Q: What does PBEsol give for ZnInAl (P4/nmm)?
A: The mass per unit volume is 6.085 g cm⁻³, the mean NN distance is 2.668 Å and the mean distance d_avg of the 8 nearest atoms from the Al site is 2.754 Å.

Task: estimate the PBEsol result for C54 TiGe2 (+1% equibiaxial strain in (100)).
Answer: near-Fermi-level density of states (DOS, window half-width ≈ 0.2 eV) 0.375 states/eV per atom, energy relative to the unstrained structure 3.006 meV per atom and average in-plane stress (σ_xx + σ_yy)/2 (tensile > 0) 2.903 GPa

Q: What does LDA give for GaAlBP3 (C2221)?
A: The formation enthalpy is -0.39 eV per atom.

Q: What does r²SCAN+rVV10 give for AuTlBr4 (C2/m) (-1.5% equibiaxial strain in (010))?
A: The energy relative to the unstrained structure is 1.642 meV per atom and the average in-plane stress (σ_xx + σ_yy)/2 (tensile > 0) is -0.556 GPa.

Task: estimate the r2SCAN result for chalcopyrite ZnGeP2 (I-42d) (-1% biaxial strain in the (001) plane).
Answer: cell length a 5.392 Å, lattice parameter c 10.82 Å, mass per unit volume 4.220 g cm⁻³, mean NN distance 2.333 Å, shortest Zn–neighbor distance in the first coordination shell 2.348 Å and first-shell Zn bond distance (max.) 2.348 Å
When unstrained ZnGeP2 (I-42d) is measured, a = 5.465 Å. When unstrained ZnGeP2 (chalcopyrite, I-42d) is measured, the density is 4.17 g/cm³.

Task: estimate the PBEsol+D3(BJ) result for SrLi2SiTe4 (I-42m) (+1.6% equibiaxial strain in (001)).
Answer: atomic volume 27.6 Å^3/atom

Q: What does HSE06+D3(BJ) give for LaSc2F3At6 (Cm)?
A: The formation enthalpy is -2.35 eV per atom.

Task: estimate the PBEsol result for Hf4ZnGaO2 (P-6m2).
Answer: atomic volume 15.1 Å^3/atom

Q: What does r2SCAN give for Fr2CsAgF6 (Fm-3m)?
A: The near-Fermi-level density of states (DOS, window half-width ≈ 0.2 eV) is 0.931 states/eV per atom.

Task: estimate the PBEsol+D3(BJ)+SOC result for AgYSSe (R3m).
Answer: lowest ω_opt(Γ) (< 0 if imaginary) 66.44 cm-1

Task: estimate the vdW-DF-C09 result for SrPbSe2 (P4/mmm).
Answer: calculated minimum vertical band gap 0.905 eV

Q: What does PBE0 give for Ga4InN5 (Immm)?
A: The Voigt–Reuss–Hill shear modulus is 139.0 GPa, the Young's modulus (Voigt–Reuss–Hill average) is 347.9 GPa, the maximum zone-centre phonon frequency ω_max of the modelled cell is 672.4 cm-1, the ν (Hill average) is 0.251, the aggregate compressional wave velocity V_P is 7.369 km s⁻¹ and the v_t (polycrystal) is 4.247 km s⁻¹.

Task: estimate the PBEsol result for Ca2CuSi (Amm2).
Answer: lowest ω_opt(Γ) (< 0 if imaginary) 95.74 cm-1, electron-phonon coupling constant λ 0.236 and electronic MFP λ_e (T = 300 K) 8.719 nm

Task: estimate the PBEsol result for Li3Zr3PdPt2Ga3 (Imm2).
Answer: v_t (polycrystal) 2.748 km s⁻¹ and Θ_D (elastic) 366.9 K

Task: estimate the PBEsol result for Cu8SF6 (R-3).
Answer: bulk elastic modulus 68 GPa

Q: What does PBEsol give for MgBeZn2O4 (I-42m)?
A: The elastic modulus C13 is 133.5 GPa, the elastic modulus C33 is 180.6 GPa, the elastic modulus C44 is 91.50 GPa, the ν (Hill average) is 0.332, the aggregate compressional wave velocity V_P is 7.082 km s⁻¹ and the v_t (polycrystal) is 3.553 km s⁻¹.

Task: estimate the r²SCAN+D3(BJ) result for Ca4TeSeF4 (Cmmm).
Answer: static dielectric constant ε_0 14.6

Task: estimate the r2SCAN result for B19 WIr (+0.75% equibiaxial strain in (100)) (remark: without LO-TO splitting).
Answer: highest Γ-point phonon frequency 180 cm-1

Q: What does rVV10 give for NaAlP2Se6 (C2)?
A: The electron effective mass is 0.25 m_e.

Task: estimate the PBEsol+SOC result for Sr2FeO2Cl2 (I4/mmm).
Answer: near-Fermi-level density of states (DOS, window half-width ≈ 0.2 eV) 0.272 states/eV per atom, highest spin moment of any atom 3.149 μ_B and maximum absolute m_orb over all atomic sites 0.049 μ_B

Q: What does HISS give for CdGeN2 (I-4m2) (remark: without LO-TO splitting)?
A: The highest Γ-point phonon frequency is 1038 cm-1.

Q: What does HSE06 give for LaAl3 (Pmmn)?
A: The calculated energy gap is 0.00 eV.

Q: What does PBEsol give for Ti3TaNb2Mn3Ru3 (Cmm2)?
A: The aggregate compressional wave velocity V_P is 6.231 km s⁻¹, the v_t (polycrystal) is 3.277 km s⁻¹ and the Θ_D (elastic) is 452.2 K.

Task: estimate the HSE06 result for Ba3S2Se (P-3m1).
Answer: formation enthalpy -2.30 eV per atom